Compound  Space group  Case  Functional  Remark  Energy of formation [eV]
CaV4O9  P4/n  neutral Ca vacancy, Ca-rich  r²SCAN+U  -  7.78
Nb$_{4}$GaC$_{2}$P  P-6m2, hexagonal  neutral phosphorus-site vacancy, P-rich  r²SCAN  -  2.76
scandium sulphate  R-3c, rhombohedral  neutral oxygen-site vacancy, site 36f at 0.03 0.21 0.2, O-rich  r²SCAN  -  3.12
tetragonal calcium wolframate  -  neutral oxygen-site vacancy, O-rich  r²SCAN  -  5.76
Y2Co(SO4)2(TeO3)2  P-1  neutral Y vacancy, Y-rich  r²SCAN+U  -  13.47
cubic indium digermanate  -  neutral germanium-site vacancy, Ge-rich  r²SCAN  -  9.91
ErZn$_{11}$Al  C2/m, monoclinic  neutral aluminum-site vacancy, Al-rich  r²SCAN  -  0.48
hexagonal dilithium peroxide  -  neutral lithium-site vacancy, site 2c at 1/3 2/3 0.25, Li-rich  r²SCAN  -  3.79
antiperovskite La$_{3}$InN  -  neutral lanthanum-site vacancy, La-rich  r²SCAN+rVV10  -  2.16
ordered TiGe$_{1.5}$Si$_{0.5}$  Pmma, orthorhombic  neutral germanium-site vacancy, site 2e at 0.25 0 0.75, Ge-rich  r²SCAN  ends as Si on Ge's site beside a vacancy of Si  0.33
rhombohedral perovskite LaCuO$_{3}$  -  neutral copper-site vacancy, Cu-rich  r²SCAN  -  4.02
α-nickel(II) molybdate  C2/m, monoclinic  neutral molybdenum-site vacancy, site 4i at 0.22 0 0.86, Mo-rich  r²SCAN+U  -  10.39
La$_{3}$B$_{2}$N$_{5}$  P2$_{1}$/c, monoclinic  neutral lanthanum-site vacancy, site 4e at 0.01 0.11 0.12, La-rich  r²SCAN  -  7.64
L21 Ni$_{2}$HfSn  -  neutral nickel-site vacancy, Ni-rich  r²SCAN  -  0.30
SrCuP$_{2}$O$_{7}$  P2$_{1}$/c, monoclinic  neutral oxygen-site vacancy, site 4e at 0.48 0.64 0.15, O-rich  r²SCAN  -  4.14
Co$_{2}$RuGa$_{3}$  P4/mmm, tetragonal  neutral ruthenium-site vacancy, Ru-rich  r²SCAN  -  0.75
MgAl2Si2  P-3m1  neutral Al vacancy, Al-rich  r²SCAN  -  1.63
Ca2MnAlO5  Ima2  neutral Ca vacancy, Ca-rich  r²SCAN+U  -  6.54
Y$_{2}$AlGe$_{3}$  Pnma, orthorhombic  neutral aluminum-site vacancy, Al-rich  r²SCAN  -  0.64
La$_{3}$Mn$_{2}$Sb$_{3}$O$_{14}$  R-3m, rhombohedral  neutral oxygen-site vacancy, site 18h at 0.15 0.85 0.44, O-rich  r²SCAN+U  -  3.71
ZrCu4Ag  F-43m  neutral Cu vacancy, Cu-rich  r²SCAN  -  1.21
C38-type manganese aluminum germanide  -  neutral aluminum-site vacancy, Al-rich  r²SCAN  -  1.41
ordered LiTa$_{0.125}$Nb$_{0.875}$O$_{3}$  R3, rhombohedral  neutral tantalum-site vacancy, Ta-rich  r²SCAN  -  14.63
CaCu$_{2}$O$_{4}$  I4$_{1}$/a, tetragonal  neutral copper-site vacancy, Cu-rich  r²SCAN  -  4.80